(-111) surface of monoclinic HfO2, originally clean, then Br-substituted (O replaced by 2 Br, 3.1 per nm²), recoil ejection of HfBr from the surface, single trajectory, E_recoil = 27.44 eV, HfBr with its bridging ligands kicked collectively along the outward normal, 4 Hf–O + 1 Hf–Br + 1 Br–Hf bonds to the surface, Hf depth 2.50 Å below the top atom, cell area 1.31 nm², 0 K, leaving fragment = kicked atoms + ligands still attached − any lost by r2SCAN molecular dynamics => magnetization inside the outgoing fragment's atomic spheres at 101.82 fs 0.00 μB, magnetization inside the outgoing fragment's atomic spheres at 123.02 fs 0.00 μB, magnetization inside the outgoing fragment's atomic spheres at 148.61 fs 0.02 μB, magnetization inside the outgoing fragment's atomic spheres at 177.53 fs 0.01 μB, magnetization inside the outgoing fragment's atomic spheres at 210.26 fs 0.00 μB, magnetization inside the outgoing fragment's atomic spheres at 239.96 fs 0.05 μB